crystal, space group, case, method, remark, bond length P-N (the shortest at the defect) [Å], net spin moment [μB]
β-silicon nitride, #176, "P_Si–P_Si center, charge state -2, C1 symmetry", r²SCAN, further local modes may be missing, 1.532, 0